Simulation summary

## 4H-SiC (P63mc), started as P63mc
DFT-r2SCAN results
structural energy difference relative to the R3m form: 0.12 meV/atom